Calculated properties

[r2SCAN+rVV10] As1 H1 Hg1 Si1 (P3m1, #156): basal-plane hole effective mass = 0.59 m_e, hole effective mass along [001] = 1.3 m_e
[r²SCAN] Na5 O5 V1 (Pbcm, #57): average electron effective mass = 12.00 m_e
[r²SCAN] Ge2 Ru2 Tb1 (I4/mmm, #139): interband imaginary permittivity ε″ at 3 eV = 9.3, interband imaginary permittivity ε″ at 5 eV = 8.2
[r²SCAN] Ba2 In1 Si1 (Amm2, #38): n(Ba 5p) per atom summed over filled states = 6.0, centre of gravity of the occupied Ba 5p states with respect to the Fermi energy = -14.05 eV, n(In 5s) per atom summed over filled states = 1.4, centre of gravity of the occupied In 5s states with respect to the Fermi energy = -5.06 eV, n(In 5p) per atom summed over filled states = 2.8, centre of gravity of the occupied In 5p states with respect to the Fermi energy = -1.38 eV
[HSE06] Am1 I2 Se2 (P-1, #2): calculated minimum direct band gap = 0.55 eV
[HSE06] Cs2 Cu1 F6 Pb1 (Fm-3m, #225): calculated energy gap = 3.14 eV
[r2SCAN+rVV10] Bi1 Co1 La3 (I4/mcm, #140): bare Drude plasma energy = 2.60 eV, smallest principal value of unscreened ħω_p = 2.53 eV, energy of the lowest-lying plasmon = 9.66 eV, fraction of incident sunlight absorbed by an opaque specimen = 49 %, T_lum (film thickness 10 nm) = 29 %, hyperbolic window width = 0.00 eV
[r2SCAN+rVV10] Ag1 Bi1 Br4 (P2/m, #10): conduction-band mass along the layers = 0.45 m_e, density-of-states mass of conduction electrons = 0.69 m_e, effective DOS Nc (T = 300 K) = 1.5e+19 cm⁻³, energy of the next conduction band above the lowest one = 1.04 eV, valence-band hole effective mass = 2.0 m_e, intralayer hole effective mass = 1.9 m_e
[r²SCAN] Al1 Bi1 Co2 Nb2 (I-42d, #122): Bi-site Vzz = 9.53 ×10²¹ V/m², asymmetry parameter of the electric field gradient at Bi = 0.00, Bi quadrupolar coupling constant CQ (absolute value) = 97.3 MHz, highest ν_NQR(Bi) = 16.2 MHz
[r²SCAN] manganese hexacyanoosmate(II) (P-31m, #162): shortest C–N distance = 1.18 Å, shortest Os–C distance = 2.00 Å, shortest Mn–N distance = 2.24 Å
[r2SCAN+rVV10] Br1 Cl1 H1 Li1 (Cm, #8): calculated minimum direct band gap = 5.58 eV
[r2SCAN+rVV10] F8 Hg2 Zn1 (P-1, #2): mh* (11° from b) = 2.2 m_e, hole effective mass at 15° from the normal to the ab plane = 6.7 m_e, m* of holes at 3° from the normal to (100) = 48 m_e